First-principles data

crystal  symmetry  system  theory  surface energy [J/m2]
(201) intermetallic SrLaPt surface  Pnma  -  r2SCAN+rVV10  0.79
Hf2Fe3Si (hafnium iron silicide)  P6_3/mmc  (11-23) surface  r²SCAN  2.66
(001) CuGeAs2 surface  I-42d  -  r²SCAN  0.73
Cd4Zn11CrSe16  I222  (101) surface  r²SCAN  0.39
(010) arsenopyrite-type RuSbS surface  -  -  r2SCAN+rVV10  1.37
NdMn4Si2 (neodymium manganese silicide)  P4_2/mnm  (210) surface  r²SCAN  1.65
Zr5N2 (zirconium nitride)  C2/c  (310) surface  PBEsol  2.09
(201) ordered Y2Se2.5S0.5 surface  C2/m  -  r2SCAN+rVV10  0.64
MgPt5Si (magnesium platinum silicide)  P4/mmm  (111) surface  r²SCAN  1.83
(0001) La8Ti8Sb7AsO48 surface  P312  -  r²SCAN  1.26
(10-14) BaPb(BO3)2 surface  R-3  -  r²SCAN  0.61
(114) intermetallic CrNi12Zn3 surface  P4/mmm  -  r²SCAN  1.99